Simulation summary

According to r2SCAN+rVV10 with HSE06 band edges, the monoclinic ZrO2(110)/Zn2V2O7(110) interface has a valence offset (film less substrate) of 0.402 eV and a conduction offset (film less substrate) of 2.15 eV. At the HSE06 with spin–orbit coupling level, Zn0.9375Mg0.0625Se/AlAs on GaAs(110) shows a hole barrier from the first layer into the second of -0.588 eV, a theoretical first layer's gap of 2.37 eV and a theoretical second layer's gap of 1.97 eV. At the r2SCAN+rVV10 level, cubic ZnS(111)B deposited on hexagonal Si3N4(0001), lattice match 2 shows a work of separation of 1.87 J/m², a shortest distance across of 1.96 Å and an interface dipole of 0.0782 eV. At the a dielectric-dependent hybrid with spin–orbit coupling level, BiScO3/CaSnO3 on Sr0.5Pb0.5TiO3(001) (remark: this method failed a lab check: barrier for electrons) shows an electron barrier from the first layer into the second of -0.196 eV. According to r2SCAN+rVV10, GaAs(110) deposited on AgBr(100), lattice match 3 has a work of separation of 0.413 J/m², a shortest distance across of 2.49 Å and an interface dipole of -0.336 eV. According to DFT (r2SCAN), Pt/Cd2SeTe(001) has an interface energy of 0.449 J/m². At the r2SCAN+rVV10 level, P63/mmc BN(0001) on Pnma GeSe(001), fit 2 shows a work of separation of 0.182 J/m², a shortest distance across of 3.36 Å and an interface dipole of -0.232 eV. According to DFT (r2SCAN), Ta3CN2 in P-62m has a bulk modulus of 339 GPa. According to DFT (r2SCAN), HfPd3In2 in P4/mmm has a shear modulus of 45 GPa and a Young's modulus of 121 GPa. At the HSE06 with spin–orbit coupling level, the junction between InxGa1−xAs (x = 0.25) and InxAl1−xP (x = 0.5) grown on In0.25Ga0.75As(001) shows an electron barrier from the first layer into the second of 0.457 eV, a hole barrier from the first layer into the second of 0.693 eV, a theoretical first layer's gap of 0.883 eV and a theoretical second layer's gap of 2.03 eV. At the r2SCAN+rVV10 level, MoSi2(001) deposited on GaF3(11-20), lattice match 2 shows a shortest distance across of 1.61 Å and an interface dipole of -2.43 eV. At the DFT (r2SCAN) level, the (101) FeB-type YPt surface shows a surface energy of 1.31 J/m². At the r2SCAN+rVV10 level, Ta2GaC(0001) deposited on GaF3(01-12) (remark: this method failed a lab check: work of separation) shows a work of separation of 1.87 J/m². At the r2SCAN+rVV10 level, BaO(100) deposited on La2Si2O7(011) shows a work of separation of 1.05 J/m², a shortest distance across of 2.28 Å and an interface dipole of 0.0835 eV. According to r2SCAN+rVV10 with HSE06 band edges, the BeSe(110)/Y2O3(110) interface has a valence offset (film less substrate) of 2.40 eV and a conduction offset (film less substrate) of 0.0605 eV. At the r2SCAN+rVV10 level, Li(110) on Ti2N(110) (anti-rutile structure) shows a work of separation of 2.22 J/m², a work of adhesion (at most twice the metal's surface energy) of 1.10 J/m², a contact angle of 0 degrees and a spacing of 1.49 Å.